Simulation summary

Compound	Symmetry	System	Functional	Remark	Result
Cu₃FeSe₂S₂	Cmm2, #35	-	hybrid DFT (HSE06)	-	density of states within about 0.2 eV of the Fermi level 0.293 states/eV per atom; spin polarisation near the Fermi level 98.51 %; largest spin moment on one atom 3.471 μB
InSbSeTe₂	R3̄m, #166	ordered R3̄m structure with 33% unlike-atom pairs	r2SCAN+D3(BJ)	-	hole mass (harmonic mean over directions) 0.427 m_e
Nb7Ru	Im-3m	+3% uniaxial strain along [001]	GFN1-xTB (tight binding)	-	volume 18 Å³ per atom
SrGe2Te3	Immm	-	DFT-PBEsol	-	density 5.766 g/cm³; mean distance to the nearest neighbour 2.996 Å; lattice constant a 4.327 Å; lattice constant b 6.192 Å; lattice constant c 13.23 Å; mean distance from the Ge site to its 6 nearest neighbours 3.041 Å
Li₃CuF₆	R3, #146	-	hybrid DFT (HSE06)	doubtful: the cells may be in different spin or electronic states, so their differences needn't come from the stated change	theoretical band gap 4.0 eV
Mg3IrO6	R-3	+1% biaxial strain in the (0001) plane	MACE-MPA-0 (machine-learned potential)	-	energy relative to the unstrained cell 1.370 meV/atom; mean in-plane stress, positive in tension 1.936 GPa
Ga₅C₃N	P6₃mc, #186	-	PET-MAD-S 1.6+D3(BJ) (machine-learned potential)	-	elastic constant C44 90.56 GPa; Poisson's ratio (Hill average) 0.234; longitudinal speed of sound in a polycrystal 6.901 km/s; transverse speed of sound in a polycrystal 4.066 km/s; elastic Debye temperature 584.8 K
Rb2MoWCl12	R-3m	+3% biaxial strain in the (0001) plane	hybrid DFT (HSE06)	-	largest spin moment on one atom 0.892 μB